Compound; Space group; System; Theory; Remark; Result
As2 Cu2 Li1 Na1 Rb2; Pm; -; PET-MAD-S 1.6 (machine-learned potential); -; volume per atom 26 Å3/atom
In6NP4As; P3m1; neutral P vacancy (site 1 of 4), 36-atom cell; DFT (PBEsol); doubtful; "net spin magnetic moment per cell 0.107 μB; largest on-site spin moment 0.010 μB"
strontium bismuth fluoride (Sr₂BiF₂); -; thin (101)-oriented layer, slab thickness of about 8 Å, indexed in the ordered cell, F atoms nearest the surface replaced with H; DFT (PBEsol); -; "geometric thickness (center to center of the outermost atoms) 6.232 angstrom; nearest-neighbour separation between a substitutional atom and the host film 2.391 angstrom"
calcium rhodium silicide (CaRh₂Si₂); I4/mmm; (100) surface plane, 8.1 Å thick film; DFT (PBEsol); -; density of states within about 0.2 eV of the Fermi energy 0.430 states/eV per atom
scandium tungsten silicide (Sc₇WSi₁₆); Cc; large pair separation; hybrid DFT (HSE06); -; density of states within about 0.4 eV of the Fermi energy 0.254 states/eV per atom
iridium palladium germanide (IrPdGe₂); Pmn2₁; -; DFT (PBEsol); -; bulk modulus B0 176 GPa
Pb4Cd3SnSe8; Pm; neutral Li interstitial, 32-atom cell, from the pure elements; DFT (PBEsol); -; energy of formation -0.5 eV
calcium palladium nickel arsenide (Ca₂PdNi₃As₄); P4̄m2; neutral Pd antisite on the Ca site, 30-atom supercell, elemental reference states; BEEF-vdW; doubtful: it includes the strain energy of another functional's geometry; energy of formation 3.1 eV
manganese gallium nitride (Mn₃GaN); R3̄m; O substituting for N, 1 in every 7 substituted; DFT (LDA); -; "density of states within about 0.4 eV of the Fermi energy 0.809 states/eV per atom; DOS spin polarization near EF -9.88 %; net spin magnetic moment per cell 21.21 μB; largest on-site spin moment 1.111 μB"
MgY4AuZn2; R-3m; -; SG4; -; density of states within about 0.4 eV of the Fermi energy 0.831 states/eV per atom
V2WFe4Ga; Pmmm; -; DFT (PBEsol); -; heat of formation -0.1 eV per atom
scandium hafnium nitride (ScHfN₂); P4/mmm; Pb substituting for Hf, 1 in every 8 substituted; DFT (r2SCAN); -; "cell parameter a 3.226 angstrom; c 4.545 angstrom; average bond length at the dopant site (6 nearest neighbors) 2.439 angstrom; lattice volume change on a per-atom basis 3.584 %"
tantalum nickel germanide (TaNiGe); Pnma; (010) surface plane, 5.6 Å thick film; DFT (LDA); doubtful: it includes the strain energy of another functional's geometry; E_surf 2.9 J m⁻²
Cd4 S3 Se1; C2/m; -; hybrid DFT (HSE06); doubtful: it includes the strain energy of another functional's geometry; heat of formation -0.6 eV per atom
Cu4 O7 P1 Sc4; P6̄m2; intermediate pair configuration; DFT (r2SCAN); doubtful; pair binding energy (negative = bound) 2.723 eV
TiPt2Se3Te3; P3m1; -; PBEsol+DMFT; -; "largest local d moment surviving at long times in the paramagnet 0.413 μB; max. instantaneous d moment 1.509 μB"